DFT results

RPA@PBEsol gives Pt2Ag [I4/mmm] (remark: doubtful: it includes the strain energy of another functional's geometry) a formation enthalpy of 0.05 eV/atom.
LDA predicts that Ti₂Mg₃Al₃ [Pmmm, #47] has a density of states within about 0.2 eV of the Fermi energy of 0.495 states/eV per atom.
PBEsol gives InAl2C [P63/mmc] a bulk modulus K of 107 GPa.
r2SCAN+rVV10 gives Rb3TaTe4 [I-43m] (+2.4% biaxial strain in the (001) plane) a m_e* of 0.82 m_0.
PBEsol gives ordered RbTe₀.₇₅Se₀.₂₅ [Pm, #6] (at the lattice parameters of Cs₄Te₃Se) a threshold energy for strong absorption (10 per micrometer) of 1.549 eV, a reflectivity R(λ = 589 nm) of 16.53 %, an index of refraction n for 589 nm light of 1.897, an imaginary refractive index (589 nm) of 0.835, an index of refraction n for 193 nm light of 1.290 and an imaginary refractive index (193 nm) of 1.458.
rev-vdW-DF2 predicts that KOsOCl₄ [C2/m, #12] ([010] axis strained uniaxially by +1.6%) has a net spin moment of 0.13 μB per atom.
MS-B86bl predicts that Ti₃Sn [Pm-3m, #221] (under biaxial strain of +2.4% in the (110) plane) has a density of states within about 0.2 eV of the Fermi energy of 1.350 states/eV per atom, a mean magnitude of the group velocity on the Fermi surface of 1.775 10⁵ m/s, a strain energy per atom of 14.03 meV/atom and a mean in-plane stress (negative in compression) of 5.381 GPa.
PBEsol predicts that ordered Ru₂Si₀.₅Ge₀.₅ [Pmc2₁, #26] has a unit cell dimension a of 4.037 angstrom, a unit-cell parameter b of 7.447 angstrom, a c-axis lattice parameter of 5.277 angstrom, a ρ_calc of 10.57 g/cm^3 and a ⟨d_NN⟩ of 2.458 angstrom.
r2SCAN+D3(BJ) gives 1T-tin diselenide [P-3m1, #164] (under biaxial strain of -0.75% in the (10-10) plane) a m_e* of 0.32 m_0. Experiment gives unstrained SnSe2 (trigonal, P-3m1) an electron mass of 2.9 m_e (density-of-states).
mBJ gives CuMnO2 [P-1] (-2% uniaxial strain along [100]) a net spin moment of 0.00 μB per atom.
HISS gives C₈H₁₆N₂O₈S₂ [P-1, #2] ([001] axis strained uniaxially by -0.5%) a m_e* of 3.66 m_0.
r2SCAN+rVV10 gives Sn3S4Te2 [P-3m1] (on the lattice of Ti3S4Te2) a density of states within about 0.2 eV of the Fermi energy of 0.371 states/eV per atom.
r²SCAN predicts that NbRh₂Zn [Fm-3m, #225] has a formation enthalpy of -0.54 eV/atom.
HSE06 predicts that ordered Si₀.₅Sn₀.₅ [P-3m1, #164] ([11-20] axis strained uniaxially by -1%) has a strain energy per atom of 0.997 meV/atom and a uniaxial stress σ (positive in tension) of -1.168 GPa.
r²SCAN predicts that Pb₃CdS₃Se [R3m, #160] has a m_h* (harmonic average over directions) of 0.328 m_0.
GW (G0W0 from r2SCAN) predicts that Sr₃Y₂MoO₉ [P-3m1, #164] has a calculated lowest direct band-gap energy E_dir of 3.703 eV.
PET-OMAD-S+D3(BJ) (machine-learned potential) predicts that C3H6N2S [P21/c] (at 2 GPa) has a minimum optical phonon frequency ω_min at the Γ point (imaginary modes negative) of 36.43 cm⁻¹.
r2SCAN+D3(BJ) gives In₃LaAs₂ [P-3m1, #164] (at the lattice parameters of Li₃LaAs₂) a density of states within about 0.2 eV of the Fermi energy of 0.527 states/eV per atom.
PBEsol predicts that LiFeBr₂I₂ [C2, #5] (under biaxial strain of -1.5% in the (001) plane) (remark: doubtful) has a m_h* (harmonic average over directions) of 1.344 m_0.
PBEsol gives GaCoF6 [R-3] (+0.75% uniaxial strain along [0001]) a calculated electronic band gap of 0.00 eV.
PBEsol predicts that Rh₄As₄Te₃Se [R3, #146] has a m_e* of 0.39 m_0.
r²SCAN predicts that Sb₇O₅F₁₁ [C2, #5] (at 5 gigapascals) has a calculated electronic band gap of 4.08 eV.
HSE06 gives AgFe₂SbTe₄ [Aem2, #39] (under biaxial strain of -2.4% in the (001) plane) a net spin moment of 0.00 μB per atom.
PET-OMat-S (machine-learned potential) predicts that Rh₂Co₈Ni [C2/m, #12] has an average volume per atom of 11.6 A^3/atom.
PBEsol gives W₂MoSi₂ [P4/mbm, #127] an average volume per atom of 14.2 A^3/atom.
PBEsol gives Cu₂BiScSe₄ [Amm2, #38] (remark: doubtful: the gap is so narrow that the bands may be inverted) a m_h* (harmonic average over directions) of 0.582 m_0.
HSE06 predicts that PbSrPBr [R3m] (+1% uniaxial strain along [1-100]) has a calculated electronic band gap of 1.95 eV.
r²SCAN predicts that RuPd₅ [C2/m, #12] ([100] axis strained uniaxially by -1.6%) has an average volume per atom of 14.6 A^3/atom.
rVV10 predicts that TiSHCl [R3m, #160] (under biaxial strain of +1.6% in the (0001) plane) has a m_e* of 2.04 m_0.
rev-vdW-DF2 gives Hf₄Mo [C2/m, #12] (remark: doubtful: it includes the strain energy of another functional's geometry) a relative energy E_rel (reference: R-3m structure) of 15.03 meV/atom.
rev-vdW-DF2 gives H2ZnF4 [C2/m] a ρ_calc of 3.603 g/cm^3, a ⟨d_NN⟩ of 1.262 angstrom, a unit cell dimension a of 9.566 angstrom, a unit-cell parameter b of 4.347 angstrom, a c-axis lattice parameter of 3.211 angstrom and a conventional-cell β of 98.10 deg.
LDA predicts that Ba₂SrO₃ [C2/m, #12] (C2 ordering) (remark: doubtful: it includes the strain energy of another functional's geometry) has a total-energy difference E − E(ordered Immm) of -1.334 meV/atom.